Simulation summary

MACE-MPA-0 (machine-learned potential) predicts that Ag1 Hf1 Nb1 in #107 has a Voigt–Reuss–Hill shear modulus of 24.83 GPa, a Young's modulus E in the Hill approximation of 69.74 GPa, a C11 of 184.2 GPa, a C12 of 77.22 GPa, a C13 of 100.9 GPa and a C33 of 164.7 GPa.

DFT (r2SCAN) predicts that Pb2SnS3 in Immm (started as Imm2) has a Voigt–Reuss–Hill shear modulus of 32.47 GPa, a Young's modulus E in the Hill approximation of 82.04 GPa, a ν_VRH of 0.263, a polycrystalline longitudinal elastic wave velocity v_l of 3.883 km/s and a speed of sound (shear waves, polycrystal) of 2.201 km/s.

rev-vdW-DF2 gives O2 W1 in #160 a Voigt–Reuss–Hill shear modulus of 62.37 GPa, a Young's modulus E in the Hill approximation of 157.2 GPa, a C11 of 528.1 GPa, a C12 of 174.5 GPa and a C13 of 12.95 GPa.

PET-OMat-S (machine-learned potential) gives Hg2 Mg1 S4 Zn1 in #160 a Voigt–Reuss–Hill shear modulus of 19.84 GPa, a Young's modulus E in the Hill approximation of 53.10 GPa, a C11 of 85.06 GPa, a C12 of 40.34 GPa, a C13 of 36.07 GPa and a C33 of 97.08 GPa.

MACE-MPA-0 (machine-learned potential) predicts that Ge1 Ni5 Pb1 in #123 (on the lattice of Pt5PbGe) has a Voigt–Reuss–Hill shear modulus of 10.90 GPa, a Young's modulus E in the Hill approximation of 29.35 GPa, a C11 of 60.90 GPa, a C12 of 22.05 GPa, a C13 of 22.74 GPa and a C33 of 37.09 GPa.

MACE-MPA-0 (machine-learned potential) predicts that Cd7 Gd3 in #65 has a Voigt–Reuss–Hill shear modulus of 19.64 GPa, a Young's modulus E in the Hill approximation of 51.93 GPa, a ν_VRH of 0.322, a polycrystalline longitudinal elastic wave velocity v_l of 2.973 km/s, a speed of sound (shear waves, polycrystal) of 1.524 km/s and a Debye temperature Θ_D from the average sound velocity of 174.5 K.

MACE-MPA-0 (machine-learned potential) gives Cl6 Li1 Na1 Pb2 in #146 (on the lattice of NaLiSn2Cl6) a Voigt–Reuss–Hill shear modulus of 7.06 GPa, a Young's modulus E in the Hill approximation of 18.42 GPa, a C11 of 25.38 GPa, a C12 of 13.43 GPa, a C13 of 10.27 GPa and a C33 of 23.13 GPa.

vdW-DF3-opt2 gives Ag1 Ga1 Te2 in #115 a Voigt–Reuss–Hill shear modulus of 13.92 GPa, a Young's modulus E in the Hill approximation of 37.87 GPa, a C11 of 63.58 GPa, a C12 of 29.81 GPa, a C13 of 39.64 GPa and a C33 of 61.44 GPa.

PET-OMat-S (machine-learned potential) gives N1 V8 in #136 a Voigt–Reuss–Hill shear modulus of 56.26 GPa, a Young's modulus E in the Hill approximation of 153.7 GPa, a C11 of 261.0 GPa, a C12 of 170.1 GPa, a C13 of 139.4 GPa and a C33 of 306.6 GPa.

MACE-MPA-0 (machine-learned potential) predicts that Mg1 Mn8 Ta3 in #156 has a Voigt–Reuss–Hill shear modulus of 60.21 GPa, a Young's modulus E in the Hill approximation of 163.3 GPa, a C11 of 276.6 GPa, a C12 of 156.6 GPa, a C13 of 139.0 GPa and a C33 of 281.1 GPa.

SevenNet-0 (machine-learned potential) predicts that YSiO in R-3m has a Voigt–Reuss–Hill shear modulus of 31.91 GPa, a Young's modulus E in the Hill approximation of 86.22 GPa, a C11 of 135.4 GPa, a C12 of 78.26 GPa, a C13 of 67.65 GPa and a C33 of 171.0 GPa.

MACE-MPA-0 (machine-learned potential) gives Cd3 S1 Se4 Zn2 in #160 a Voigt–Reuss–Hill shear modulus of 16.45 GPa, a Young's modulus E in the Hill approximation of 44.23 GPa, a C11 of 73.29 GPa, a C12 of 34.61 GPa, a C13 of 31.19 GPa and a C33 of 87.37 GPa.